Simulation summary

CaSn2O3 [Pnma] by r2SCAN+rVV10 => cell volume per atom 18 Å^3/atom
Sr4Zn3Si5 [P63/mmc] by r2SCAN => shear modulus of elasticity 48 GPa, Young's modulus E 113 GPa
ordered Ge0.25Si0.75 [P-4m2] by G0W0 with spin-orbit coupling => calculated bandgap 1.0 eV
Sc3Hf2N4 [C2/m] by r2SCAN => cell volume per atom 13 Å^3/atom
Na2Ba2In [P4/mbm] by r2SCAN => transport spin polarization (negative if minority spins dominate) 0.00 %, smallest principal value of the plasma frequency tensor 1.96 eV, intraband plasma frequency maximised over crystal directions 2.04 eV, ρ0λ 33.6 10⁻¹⁶ Ω m², (ρλ)_min (best transport axis) 30.7 10⁻¹⁶ Ω m², resistivity–mean free path product along the least favorable axis 35.2 10⁻¹⁶ Ω m²
Ni2Pa3B2N3 [I4/mmm] by r2SCAN (remark: the magnetic order is undecided) => maximum local moment m_max 0.35 μB, saturation magnetic polarisation Js 0.06 T, absolute value of the spin polarization at EF 29 %, energy of the lowest non-ferromagnetic order relative to the ferromagnetic state 0.0 meV per magnetic atom
Sr2NbMoO6 [C2/m] by r2SCAN+rVV10 => maximum local moment m_max 1.35 μB, saturation magnetic polarisation Js 0.00 T, energy of the lowest non-ferromagnetic order relative to the ferromagnetic state -167 meV per magnetic atom
Ca2V3O8 [C2/m] by r2SCAN+U+rVV10 (remark: the magnetic order is undecided) => maximum local moment m_max 0.81 μB, saturation magnetic polarisation Js 0.23 T, energy of the lowest non-ferromagnetic order relative to the ferromagnetic state 0.0 meV per magnetic atom
cubic pyrochlore scandium pyrogermanate by G0W0 from r2SCAN (with r2SCAN's spin-orbit coupling added) => calculated Eg^dir (G0W0+SOC) 6.54 eV, calculated G0W0+SOC direct–fundamental gap difference 0.10 eV
Ba3Cu4As4 [C2/m] by r2SCAN => mass per unit volume 6.14 g/cm³, formation energy with respect to competing phases 22 meV/atom, cohesive energy 3.77 eV per atom, total DOS at the Fermi energy 0.16 per eV per atom
MgInGaO4 [R3m], (10-14) surface by r2SCAN => surface energy per unit area 1.5 J/m²
Cu2Ga2Se3S [C2], gap: HSE06, wavelength: 589, thickness: 500 by an independent-particle absorption spectrum (r2SCAN+rVV10, shifted to HSE06's gap) => calculated energy of the absorption threshold above the fundamental gap 0.11 eV, n at 589 nm 3.10, birefringence (λ = 589 nm) 0.062
(041) Pd2Cu5Ga surface [Pbam] by r2SCAN => surface energy per unit area 1.5 J/m²
Sc5S7 [C2/m] by r2SCAN+rVV10 => bandwidth of hyperbolic dispersion 0.44 eV, metric chroma (C*) 11, L* value 56, CIELAB a* 0.00, CIE 1976 colour parameter b* -11, lowest plasma energy Ep over electric-field directions 0.91 eV
scandium aluminate [R-3], temperature: 300 by r2SCAN => lattice thermal conductivity κL in the c direction at 300 K from the phonon BTE with the r2SCAN functional 15.26 W m-1 K-1
orthorhombic ZnSnN2 [Pna21] by Boltzmann equation in the hybrid HSE06 => proportion of lattice thermal conductivity due to interband phonon tunnelling at 300 K (Boltzmann transport, HSE06) 0.55 %, ratio of maximum to minimum directional lattice thermal conductivity at 300 K from the Boltzmann transport equation with HSE06 1.08, lattice thermal conductivity along the least conductive direction at 300 K (BTE, HSE06) 44.07 W m-1 K-1, mean ratio of phonon linewidth to phonon frequency at 300 K from the Boltzmann equation with HSE06 force constants 0.43 %, κl,avg (HSE06, T = 300 K) 45.8 W m-1 K-1
Sc2GeTe4 [P2/m] by r2SCAN+rVV10 with the gap of HSE06, with independent particles => k_film(633 nm) 0.75, film refractive index at 633 nm 5.00
Pt5Se4 [I4/m] by r2SCAN => net spin moment 0.0 Bohr magnetons per atom
NaMgAu [Pnma] by r2SCAN => shear modulus of elasticity 14 GPa, Young's modulus E 38 GPa
Ho4NiGa12 [Im-3m] by r2SCAN => ΔHf -0.6 eV per atom
Ruddlesden-Popper Ba2ZrO4 [I4/mmm] by r2SCAN => lattice thermal conductivity along the most conductive direction at 300 K (BTE, r2SCAN) 3.93 W m-1 K-1
LaCu2Sn2 [P4/nmm] by r2SCAN => mass per unit volume 7.79 g/cm³, formation energy with respect to competing phases -22 meV/atom, cohesive energy 4.15 eV per atom, total DOS at the Fermi energy 0.36 per eV per atom
Sc2Zr2Co2In5 [P2/m] by r2SCAN => compression modulus 86 GPa
Ti3SnO8 [P2] by r2SCAN => lattice contribution to the thermal conductivity along a at 300 K (Boltzmann transport, r2SCAN functional) 8.16 W m-1 K-1, κph(300 K) parallel to b from the Peierls–Boltzmann equation at the r²SCAN level 5.64 W m-1 K-1, lattice thermal conductivity κL in the c direction at 300 K from the phonon BTE with the r2SCAN functional 9.50 W m-1 K-1, Λ at κ_cum/κL = 0.5 (r2SCAN phonon BTE, 300 K) 39.5 nm, average LTC at 300 K excluding isotope scattering, from r2SCAN Boltzmann transport calculations 7.83 W m-1 K-1, four-phonon scattering fraction for heat-carrying modes at 300 K from the Boltzmann transport equation with r2SCAN 4.0 %
Sr4ZrN4 [P-1] by HSE06 => calculated direct gap Eg^dir 1.92 eV
Ti3Mo [Cmcm] by r2SCAN => shear modulus of elasticity 33 GPa, Young's modulus E 92 GPa
Li2MnSiS4 [I-4] by HSE06 => calculated bandgap 3.9 eV
CaPd2Ga [Pnma] by r2SCAN => cell volume per atom 19 Å^3/atom
olivine-type cadmium orthogermanate [Pnma] by r2SCAN => electronic dielectric constant 3.84, lowest Γ-point optical vibrational wavenumber 35 cm^-1, top of the phonon spectrum at Γ with the LO–TO correction applied 800 cm^-1, mean polar phonon frequency 212 cm^-1
ScPtZn [Cmcm] by Meep, on r2SCAN => dense-line contrast of the mask 92.7 %, mask's best-focus shift between two pitches 10.1 nm
(110) stannite Cu2BeSnS4 surface by r2SCAN (remark: may be polar) => surface energy per unit area 0.6 J/m²
MgZnTi2O6 [R3] by HSE06 => calculated bandgap 5.0 eV